DFT results

[PBEsol+DMFT at 600 K with a fixed double counting, paramagnetic] hexagonal Mn2Ti3Si3 (space group P6_3/mcm, no. 193), double counting: fixed, bands: pbesol, kelvin: 600: band gap of the paramagnetic state from DMFT = 0.0 eV, DMFT quasiparticle mass enhancement m*/mb = 2.27, γ per formula unit (DMFT) = 61.6 mJ/(mol K²), long-time μ_loc (DMFT) = 1.30 Bohr magnetons, DMFT instantaneous local magnetic moment = 2.29 Bohr magnetons
[r2SCAN+DMFT at 600 K with a fixed double counting, paramagnetic] Th2Mn2In (space group Cmmm), double counting: fixed, bands: r2scan, kelvin: 600: band gap of the paramagnetic state from DMFT = 0.0 eV, maximum persistent local magnetic moment along one axis in the paramagnetic state (DMFT) = 2.62 Bohr magnetons, largest equal-time local moment along one axis in DMFT = 3.06 Bohr magnetons
[PBEsol+DMFT at 600 K with a fixed double counting, paramagnetic] cubic NbMn2Si (space group Fm-3m, no. 225): band gap of the paramagnetic state from DMFT = 0.0 eV, DMFT quasiparticle mass enhancement m*/mb = 1.77, γ per formula unit (DMFT) = 20.8 mJ/(mol K²), largest equal-time local moment along one axis in DMFT = 2.08 Bohr magnetons, maximum persistent local magnetic moment along one axis in the paramagnetic state (DMFT) = 0.71 Bohr magnetons
[PBEsol+DMFT at 600 K with a fixed double counting, paramagnetic] L21 CrCo2Si: band gap of the paramagnetic state from DMFT = 0.0 eV, largest equal-time local moment along one axis in DMFT = 3.12 Bohr magnetons, maximum persistent local magnetic moment along one axis in the paramagnetic state (DMFT) = 2.70 Bohr magnetons
[r2SCAN+DMFT at 600 K with a fixed double counting, paramagnetic] rhombohedral CrMo2B6 (space group R-3m, no. 166), double counting: fixed, bands: r2scan, kelvin: 600: band gap of the paramagnetic state from DMFT = 0.0 eV, maximum persistent local magnetic moment along one axis in the paramagnetic state (DMFT) = 1.04 Bohr magnetons, largest equal-time local moment along one axis in DMFT = 2.17 Bohr magnetons
[r2SCAN+DMFT at 600 K with a fixed double counting, paramagnetic] monoclinic MnCuS4 (space group P2_1/c, no. 14), double counting: fixed, bands: r2scan, kelvin: 600: band gap of the paramagnetic state from DMFT = 0.0 eV, maximum persistent local magnetic moment along one axis in the paramagnetic state (DMFT) = 3.48 Bohr magnetons, largest equal-time local moment along one axis in DMFT = 3.68 Bohr magnetons
[r2SCAN+DMFT at 600 K, paramagnetic] orthorhombic Ti2CrN3 (space group Immm, no. 71), double counting: following, bands: r2scan, kelvin: 600: band gap of the paramagnetic state from DMFT = 0.0 eV, maximum persistent local magnetic moment along one axis in the paramagnetic state (DMFT) = 1.40 Bohr magnetons, largest equal-time local moment along one axis in DMFT = 2.09 Bohr magnetons
[r2SCAN+DMFT at 600 K with a fixed double counting, paramagnetic] Zr6MnTe2 (space group P-62m), double counting: fixed, bands: r2scan, kelvin: 600: band gap of the paramagnetic state from DMFT = 0.0 eV, DMFT quasiparticle mass enhancement m*/mb = 1.28, γ per formula unit (DMFT) = 41.7 mJ/(mol K²), long-time μ_loc (DMFT) = 0.84 Bohr magnetons, DMFT instantaneous local magnetic moment = 2.11 Bohr magnetons
[r2SCAN+DMFT at 600 K with a fixed double counting, paramagnetic] tetragonal Zn2PdCo2 (space group I4/mmm, no. 139), double counting: fixed, bands: r2scan, kelvin: 600: band gap of the paramagnetic state from DMFT = 0.0 eV, maximum persistent local magnetic moment along one axis in the paramagnetic state (DMFT) = 0.60 Bohr magnetons, largest equal-time local moment along one axis in DMFT = 1.47 Bohr magnetons
[r2SCAN+DMFT at 600 K with a fixed double counting, paramagnetic] hexagonal BeFe3Zr3Si2 (space group P-62m, no. 189), double counting: fixed, bands: r2scan, kelvin: 600: band gap of the paramagnetic state from DMFT = 0.0 eV
[r2SCAN+DMFT at 600 K with a fixed double counting, paramagnetic] Ba2MoTcO6 (space group Fm-3m), double counting: fixed, bands: r2scan, kelvin: 600: band gap of the paramagnetic state from DMFT = 0.0 eV, maximum persistent local magnetic moment along one axis in the paramagnetic state (DMFT) = 1.18 Bohr magnetons, largest equal-time local moment along one axis in DMFT = 1.98 Bohr magnetons
[PBEsol+DMFT at 600 K with a fixed double counting, paramagnetic] orthorhombic CuPd5V2 (space group Cmmm, no. 65), double counting: fixed, bands: pbesol, kelvin: 600: band gap of the paramagnetic state from DMFT = 0.0 eV, DMFT quasiparticle mass enhancement m*/mb = 2.01, γ per formula unit (DMFT) = 35.5 mJ/(mol K²), maximum persistent local magnetic moment along one axis in the paramagnetic state (DMFT) = 1.38 Bohr magnetons, largest equal-time local moment along one axis in DMFT = 2.33 Bohr magnetons
[PBEsol+DMFT at 600 K with a fixed double counting, paramagnetic] tetragonal Mn3Ta3C (space group P4/mmm, no. 123): band gap of the paramagnetic state from DMFT = 0.0 eV, DMFT instantaneous local magnetic moment = 3.5 Bohr magnetons, long-time μ_loc (DMFT) = 3.23 Bohr magnetons
[r2SCAN+DMFT at 600 K with a fixed double counting, paramagnetic] hexagonal MnNbSi (space group P-62m, no. 189), double counting: fixed, bands: r2scan, kelvin: 600: band gap of the paramagnetic state from DMFT = 0.0 eV, maximum persistent local magnetic moment along one axis in the paramagnetic state (DMFT) = 0.76 Bohr magnetons, largest equal-time local moment along one axis in DMFT = 2.05 Bohr magnetons
[PBEsol+DMFT at 600 K with a fixed double counting, paramagnetic] trigonal Al2Mn6MoTi3 (space group P3m1, no. 156), double counting: fixed, bands: pbesol, kelvin: 600: band gap of the paramagnetic state from DMFT = 0.0 eV, DMFT quasiparticle mass enhancement m*/mb = 2.16, γ per formula unit (DMFT) = 79.1 mJ/(mol K²), maximum persistent local magnetic moment along one axis in the paramagnetic state (DMFT) = 1.18 Bohr magnetons, largest equal-time local moment along one axis in DMFT = 2.36 Bohr magnetons
[r2SCAN+DMFT at 600 K, paramagnetic] ZnMo2O6 (space group P321), double counting: following, bands: r2scan, kelvin: 600: band gap of the paramagnetic state from DMFT = 0.0 eV, maximum persistent local magnetic moment along one axis in the paramagnetic state (DMFT) = 0.49 Bohr magnetons, largest equal-time local moment along one axis in DMFT = 1.65 Bohr magnetons